[DFT-PBEsol] TiO2:Zr (rutile, 1 Zr_Ti in 8 f.u.), (110) film clamped to the lattice of RuO2, space group P1, the ideal rutile cell's axes a ≤ b (remark: the same calculation in PBEsol on the r2SCAN+rVV10 structure missed its lab check; functionals give different space groups; for one orientation of the dopants): electronic contribution to the permittivity along a = 7.09, clamped-ion permittivity along the b axis = 7.09, high-frequency dielectric constant along c = 8.11
[DFT (LDA)] a (001) superlattice of rutile TiO2 and SiO2, 2 and 1 cation planes in turn, stress-free, space group P21/c, the ideal rutile cell's axes a ≤ b (remark: the same calculation in PBEsol on the r2SCAN+rVV10 structure missed its lab check): electronic contribution to the permittivity along a = 6.11, clamped-ion permittivity along the b axis = 6.10, high-frequency dielectric constant along c = 7.15